Calculated properties

When wurtzite ZnO with Ca on 25% of the cation sites ((0001) film at +3% biaxial strain, one quasi-random Zn36Ca12O48 cell, single domain) is calculated with LDA (remark: the same calculation in r2SCAN+rVV10 missed its lab check), the piezoelectric constant d33,f of a clamped film (along its normal) is 16.97 pm/V.
We ran r2SCAN on tin-doped ZrO<sub>2</sub> in the polar Pca2_1 phase, Sn on 6.25% of cation sites (film orientation (001), biaxial strain +2%, alloy model: one Zr<sub>30</sub>Sn<sub>2</sub>O<sub>64</sub> SQS, domain state: single, tensor axes: 1 = long axis, 3 = P direction from the fluorite reference) (remark: not checked against measurements) and found that its piezoelectric constant d33,f of a clamped film (along its normal) is -6.76 pm/V.
When Al-doped ferroelectric orthorhombic ZrO<sub>2</sub> (Pca2_1) with 12.5% of the cations substituted, the dopants clustered on neighboring sites and charge-compensating vacancies on 3.12% of the O sites (stress-free Zr<sub>28</sub>Al<sub>4</sub>O<sub>62</sub> cell, monodomain, 1 = long axis, 3 = polarization direction with fluorite as the nonpolar reference) is calculated with r²SCAN+rVV10 (remark: not checked against measurements), the piezoelectric constant d33,f of a clamped film (along c) is -9.71 pm/V.
When wurtzite GaN co-doped with Ca (16.7% of cation sites) and Zr (16.7% of cation sites) ((0001) film, biaxial strain ε = 0%, one Ga<sub>32</sub>Ca<sub>8</sub>Zr<sub>8</sub>N<sub>48</sub> quasirandom cell, no domain walls) is calculated with r2SCAN (remark: the same calculation in r2SCAN+rVV10 missed its lab check), the piezoelectric constant d33,f of a clamped film (along its normal) is 6.38 pm/V.
We ran r2SCAN on polar orthorhombic (Pca21) Hf<sub>0.5</sub>Zr<sub>0.5</sub>O<sub>2</sub> with Al on 6.25% of the cation sites and Cl on 3.12% of the anion sites (cell and ions relaxed to zero stress, single Hf<sub>15</sub>Zr<sub>15</sub>Al<sub>2</sub>O<sub>62</sub>Cl<sub>2</sub> SQS cell, single-domain state, 1 along the long axis, 3 along P measured from the fluorite phase) (remark: not checked against measurements) and found that its piezoelectric constant d33,f of a clamped film (along c) is -5.13 pm/V.
We ran r2SCAN on vacancy-compensated Ba-doped Pca2₁ Hf<sub>0.5</sub>Zr<sub>0.5</sub>O<sub>2</sub>, Ba on 6.25% of cation sites and vacancies on 3.12% of O sites (film orientation (111), biaxial strain 0%, alloy model: one Hf<sub>15</sub>Zr<sub>15</sub>Ba<sub>2</sub>O<sub>62</sub> SQS, domain state: single, tensor axes: 1 = long axis, 3 = P direction from the fluorite reference) (remark: not checked against measurements) and found that its piezoelectric constant d33,f of a clamped film (along its normal) is -5.19 pm/V.